Calculated properties

PbGe2I6 (#162) (carriers: holes) was studied in HSE06 with spin-orbit coupling where it matters, averaged at 300 K, where its average hole effective mass (HSE06) equals 0.93 m_0.
Sc3Ir2 (#139) was studied in Meep, on r2SCAN, where its polarization extinction ratio (PER) of the wire grid at 193 nm equals 15.9 dB and its transmission of the wire grid at 193 nm equals 31 %.
sodium hexafluorogallate (Na3GaF6) (#14) was studied in r2SCAN, harmonic, where its min ω_opt(Γ) (r2SCAN, < 0 if imaginary) equals 72 1/cm, its highest Γ-point phonon frequency without LO-TO splitting (r2SCAN) equals 539 1/cm, its lowest r2SCAN vibrational frequency among modes that double the unit cell (negative for an imaginary mode) equals 48 1/cm, its largest-magnitude imaginary frequency in the r2SCAN phonon spectrum (shown as negative, 0 if none) equals 0 1/cm, its highest r2SCAN phonon frequency equals 565 1/cm and its mode-averaged phonon frequency ω_avg from the r2SCAN meta-GGA equals 258 1/cm.
PbSc2Se4 (#62) was studied in hybrid DFT (HSE06), where its theoretical bandgap equals 1.97 eV.
Within an independent-particle absorption spectrum (r2SCAN, shifted to HSE06's gap), Ca6SnO8 (#225) is found to have a theoretical energy of the absorption threshold above the fundamental gap of 0.04 eV, a Δn(589 nm) of 0.000 and an index of refraction at 589 nm of 1.82.
spinel cobalt ferrite (temperature: 300) was studied in r2SCAN+U (remark: without scattering by spins), where its phonon thermal conductivity κph in the direction where it is highest, from the Boltzmann equation with r2SCAN+U at 300 K equals 22.31 W/(m K), its average lattice thermal conductivity of the isotopically pure crystal at 300 K (BTE, r2SCAN+U) equals 22.46 W/(m K), its a-axis lattice thermal conductivity κ_lat at 300 K (r2SCAN+U, phonon BTE) equals 22.31 W/(m K), its lattice contribution to the thermal conductivity along b at 300 K (Peierls–Boltzmann equation, r2SCAN with a Hubbard U correction) equals 22.31 W/(m K) and its c-axis lattice thermal conductivity at 300 K from the Boltzmann transport equation with r2SCAN+U equals 22.31 W/(m K). In experiments on it, the thermal conductivity is 6.28 W/(m K) (inverse spinel, 298 K, approximate) and the thermal conductivity is 6.28 W/(m K) (inverse spinel, 298 K, approximate value).
The (210) facet of Zn2Sn2SbAs3 (#5) was studied in r2SCAN+rVV10, where its surface energy σ equals 0.77 J m⁻².
Within DFT (r2SCAN), Sm3Mg2In (#164) is found to have an electron-phonon resistivity at 300 K along the direction of highest conductivity of 144.28 μΩ-cm.
Within r2SCAN+rVV10, Ba2Mn2P2O (#194) is found to have a net magnetic moment μ of 0.00 μB per atom.
Within DFT (r2SCAN), orthorhombic perovskite lanthanum indate (without spin polarization) is found to have a density ρ of 7.12 g/cm^3 and an energy of cohesion of 5.77 eV/atom.
The (021) surface of PbCu2O2 (C2/c) was studied in DFT (r2SCAN), where its surface energy σ equals 0.63 J m⁻².
Within r2SCAN+rVV10, the (101) surface of GdNiSi3 (Cmmm) is found to have a surface energy σ of 1.78 J m⁻².
Within DFT (r2SCAN), Zr4Co2In3Sn2 (#55) is found to have a net magnetic moment μ of 0.00 μB per atom.
Within r2SCAN+rVV10, the (210) facet of MoCr2 (#227) (without spin polarization) is found to have a surface energy σ of 3.65 J m⁻².
Within hybrid DFT (HSE06), RbInO2 (#166) (temperature: 300) is found to have a highest principal lattice thermal conductivity at 300 K from the Peierls–Boltzmann equation with the HSE06 hybrid functional of 8.59 W/(m K), a mean phonon thermal conductivity κph at 300 K for isotopically pure material (Boltzmann transport, HSE06) of 7.56 W/(m K), a fraction of the scattering of heat-carrying phonons arising from four-phonon (4ph) processes in an HSE06 Boltzmann transport calculation at 300 K of 11.5 %, a thermal-conductivity-weighted median phonon mean free path at 300 K from HSE06 BTE calculations of 17.1 nm, a lattice thermal conductivity along the a axis at 300 K from the Boltzmann transport equation with HSE06 of 8.59 W/(m K) and a b-axis lattice thermal conductivity at 300 K (HSE06, phonon BTE) of 8.59 W/(m K).
Within r2SCAN+rVV10, La3YO (#221) is found to have a net magnetic moment μ of 0.00 μB per atom.
Within Meep, on r2SCAN, Fe2Ni5 (#15) is found to have a polarization extinction ratio (PER) of the wire grid at 248 nm of 18.8 dB and a transmission of the wire grid at 248 nm of 45 %.
Within Boltzmann equation in r2SCAN+U, Mg2W3O8 (#186) is found to have a coherence fraction κC/κL at 300 K (r2SCAN+U, BTE) of 1.38 %, a lattice thermal conductivity anisotropy κ_max/κ_min at 300 K (r2SCAN+U) of 2.08, a smallest principal value of the r2SCAN+U lattice thermal conductivity tensor at 300 K of 11.6 W/(m K), a mode-averaged phonon linewidth normalized by frequency at 300 K in r2SCAN with a Hubbard U correction of 0.8 % and a r2SCAN+U BTE lattice thermal conductivity κ_lat at 300 K, averaged over x, y and z of 19.94 W/(m K).
MgZn2Te3 (#44) was studied in r2SCAN+rVV10, where its bulk modulus equals 47 GPa.
CuMg2AlTe4 (#121) was studied in DFT (r2SCAN), where its enthalpy of formation equals -0.72 eV/atom.
Within r2SCAN+rVV10, Zn4TeS3 (#215) is found to have a density ρ of 4.71 g/cm^3, an E_compound − E_competing phases of 54 meV/atom and an energy of cohesion of 3.12 eV/atom.
Within the Boltzmann equation for a metal (on r2SCAN's electron-phonon coupling, with PBEsol's spin-orbit correction), Y3Mg2Os (#65) is found to have an electron λ_mfp (300 K, r2SCAN, any SOC correction applied) of 10.0 nm, an electron-phonon resistivity ρe-ph at T = 300 K of 38.04 μΩ-cm, a r2SCAN resistivity of a square wire of width 8 nm at 300 K, including any spin-orbit correction of 49.7 μΩ-cm, a Drude momentum relaxation time of electrons at 300 K in r2SCAN, with any spin-orbit coupling correction included of 23.9 fs, a resistivity anisotropy ρ_max/ρ_min (r2SCAN, with any spin-orbit correction) of 1.59 and a ρph(300 K) along the best-conducting direction (r2SCAN, SOC-corrected where applicable) of 30.14 μΩ-cm.
Within PBEsol, harmonic, dinickel nitride (Ni2N) (#123) is found to have a lowest Γ-point optical phonon frequency (PBEsol, negative if imaginary) of 195 1/cm, a highest Γ-point phonon frequency without LO-TO splitting (PBEsol) of 748 1/cm, a lowest phonon frequency at cell-doubling q-points (PBEsol, negative if imaginary) of 60 1/cm, a PBEsol minimum phonon frequency ω_min (negative if imaginary, otherwise set to 0) of 0 1/cm, a highest phonon frequency calculated with PBEsol of 778 1/cm and a mean vibrational frequency calculated with the PBEsol functional of 297 1/cm.
Within r2SCAN+rVV10, Ag2PbCdTe3S (#8) is found to have a bulk modulus of 43 GPa.